At the r²SCAN level, HfRh on AlGaN2(10-10) shows an interface energy of 0.07 J/m².
At the r²SCAN+rVV10 with HSE06 band edges level, cubic YPd₃(111)/ε-ZnO₂H₂(010) (remark: this method failed a lab check: a barrier's change between two metals on one substrate) shows an electron barrier of 0.69 eV and a hole barrier of 4.23 eV.